Calculated properties

Compound & System & Theory & Remark & a_iso(¹⁷O) [MHz] & Axial component of the ¹⁷O hyperfine tensor, (A∥ − A_iso)/2 [MHz] & ¹⁷O quadrupolar coupling constant CQ [MHz] & Voronoi spin population of the atom [electrons] \\
\hline
baddeleyite-type hafnium oxide & Mg–Nb complex (Mg_Hf–Nb_Hf), charge 0, spin 1/2, about C1 symmetry, nucleus: O with 2 Hf at 2.00 to 2.01 Å and 1 Mg at 2.11 Å, 2.72 Å from the atom with the most spin & DD-PBE0 on HSE06 geometries & this charge is never the stable one & -6.63 & -7.30 & 1.21 & 0.041 \\